fcc nickel, Si_Ni-V_Ni pair, in the lowest form on its migration path
functional: RPBE
remark: a rival form or path lies close; this method missed its lab check
relaxation volume: -4.7 Å³

cubic cobalt disilicide [Fm-3m], one extra Pd atom, having taken the site of one Co, which it pushed off
functional: DFT-r2SCAN
relaxation volume (192-site supercell): 11.4 Å³
distance from the defect atom to the nearest Si atom: 2.46 Å
Bader charge of the Pd defect atom: -1.40 e

monoclinic HfO2 [P21/c], In on Hf's site next to interstitial Cu, in its lowest form at each charge
functional: DFT-HSE06
remark: not checked against measurements
relaxation volume (charge +2, Fermi level at the valence band top): 9.3 Å³
relaxation volume (charge +2, Fermi level at the conduction band bottom): 9.4 Å³
slope of the formation energy with tensile biaxial strain in the (001) plane (charge +2, Fermi level at the valence band top): -159 meV/%
slope of the formation energy with tensile strain under uniaxial stress along [100] (charge +2, Fermi level at the valence band top): -66 meV/%

wurtzite aluminum nitride, Hf_Al-S_N pair, in its lowest form at each charge
functional: DFT-r2SCAN
remark: not checked against measurements
relaxation volume (charge 0): 21.2 Å³
slope of the formation energy with tensile biaxial strain in the (001) plane (charge 0): -434 meV/%
slope of the formation energy with tensile strain under uniaxial stress along [100] (charge 0): -155 meV/%